DFT results

Compound	Space group	Theory	Nearest neighbours (Ir–P) [Å]	Nearest neighbours (Ni–P) [Å]	Nearest neighbours (Y–P) [Å]
Y2NiIr3P4	P-4m2	r²SCAN	2.32	2.40	3.09